DFT results

We ran PBEsol at r²SCAN's lattice on S on Si's site next to Te on Si's site in diamond cubic Si (Fd-3m) (charge 0, C3v symmetry) and found that its mean distance from S to 3 Si neighbours (for the defect's S, 64-site cell, one k-point) is 2.317 Å.